Q: What does BEEF-vdW on rev-vdW-DF2 geometries give for an ordered monolayer of the phosphonic acid C10H6F17O3P (R-PO(OH)2 → RPO3H* + ½ H2, R = 1H,1H,2H,2H-perfluorodecyl) on pristine Pd(111) (remark: not checked against measurements; r2SCAN+rVV10's magnetism here may be an artefact; a small difference, which magnifies errors)?
A: The reaction energy ΔE_r per molecule inserted into the monolayer (from 3.05 to 3.81 molecules/nm², negative if downhill) is -0.8 eV.

Q: What does BEEF-vdW on rev-vdW-DF2 geometries give for an ordered monolayer of the amine C8H19N (R-NH2 → RNH2*, R = octyl) on bare (100)-oriented ZrN surface (remark: not checked against measurements; a small difference, which magnifies errors)?
A: The reaction energy ΔE_r per molecule inserted into the monolayer (from 3.18 to 3.82 molecules/nm², negative if downhill) is -0.8 eV and the reaction energy ΔE_r per molecule inserted into the monolayer (from 3.82 to 4.77 molecules/nm², negative if downhill) is -1.5 eV.

Task: estimate the BEEF-vdW on rev-vdW-DF2 geometries result for an ordered monolayer of the phosphonic acid C8H19O3P (R-PO(OH)2 → RPO3H* + H*, R = octyl, H* on a surface anion) on pristine (001) facet of monoclinic-phase ZrO2 (remark: not checked against measurements; the surface may rebuild to a lower form; a small difference, which magnifies errors; at one density or more, protons moved, so the layer isn't quite the equation's product; at one density or more, includes a rearrangement of the surface).
Answer: reaction energy ΔE_r per molecule inserted into the monolayer (from 2.48 to 3.73 molecules/nm², negative if downhill) -2.3 eV